Calculated properties

Task: estimate the r2SCAN meta-GGA result for VRu₃Ir₃ (P6₃/m).
Answer: majority-minus-minority spin polarisation of the current 0.00 %, ωp,min over all directions 4.22 eV, max. eigenvalue of the ωp tensor 4.38 eV, electron mean free path–resistivity product λρ_0 12.8 10⁻¹⁶ Ω m², ρλ figure of merit along the optimum axis 12.3 10⁻¹⁶ Ω m² and resistivity × electron MFP, worst axis 14.1 10⁻¹⁶ Ω m²

Task: estimate the r2SCAN meta-GGA result for PaCo2Sn (Fm-3m).
Answer: formation energy -0.22 eV per atom

Q: What does r²SCAN with independent particles and HSE06's gap, at long wavelengths give for LiPa₃O₈ (Pm-3m) (gap: HSE06, wavelength: 589, thickness: 500)?
A: The zero-frequency IPA refractive index n(0) is 2.22 and the IPA birefringence Δn(0) in the static limit is 0.000.

Q: What does r2SCAN meta-GGA give for the (111) surface of RbY3F10 (Fm-3m)?
A: The surface energy is 0.42 J m-2.

Q: What does r2SCAN meta-GGA give for W₁₂C₁₂H (P-6m2)?
A: The formation energy is -0.14 eV per atom.

Task: estimate the r2SCAN meta-GGA result for ScAlSe₃ (C2/m).
Answer: cell volume per atom 24.4 Å³ per atom

Q: What does r2SCAN meta-GGA give for BaHfP₂ (R-3m)?
A: The elastic shear modulus is 49 GPa and the Young modulus is 120 GPa.

Task: estimate the r²SCAN+rVV10 result for NH₄C₄H₄(CH₂O₂N) (P-1).
Answer: cell volume per atom 8.3 Å³ per atom

Task: estimate the r2SCAN meta-GGA result for Pd₅ZnI (P4/mmm).
Answer: cell volume per atom 17.6 Å³ per atom

Task: estimate the r2SCAN meta-GGA result for a neutral N vacancy in Zn3ScN3 (P63/mmc).
Answer: total magnetic moment difference (cell with one vacancy minus perfect cell) 1 Bohr magnetons

Q: What does r2SCAN meta-GGA give for Ta₂MnCo₃ (P6₃/mmc)?
A: The highest magnetic moment on any atom is 2.66 Bohr magnetons, the saturation magnetisation μ_0M_s is 0.00 T, the absolute spin polarisation at the Fermi level is 0.00 % and the FM stabilisation energy against the most favourable competing order is -27.2 meV per magnetic atom.

Task: estimate the the study of adsorption in HSE06 (starting from r²SCAN's structures) result for a (001) slab of Sc₄GeP₂Se (P4/mmm) (remark: on one of two sides that nearly tie).
Answer: HSE06 adsorption energy of CO -0.59 eV and atomic hydrogen adsorption energy minus CO adsorption energy with the HSE06 hybrid functional 0.64 eV

Q: What does GGA-PBEsol give for a (0001) slab of Zr₄C₂PCl₂ (P6₃/mmc)?
A: The work function is 4.33 eV.

Task: estimate the RPA, on RPBE's structures result for a (001) slab of orthorhombic Ni₃Sb (sites: 1).
Answer: RPA adsorption energy of F 0.43 eV

Measurements on SeO2 (downeyite, P42/mbc) find a density of 4.161 g/cm³ (X-ray).
Task: estimate the r2SCAN meta-GGA result for SeO₂ (Pbcm).
Answer: mass per unit volume 4.15 g/cm^3, formation energy with respect to competing phases 36 meV atom⁻¹ and E_coh 3.41 eV per atom

Q: What does r²SCAN+U give for a (10-12) slab of BaMn(SO₄)₂ (P321)?
A: The surface energy is 0.46 J m-2.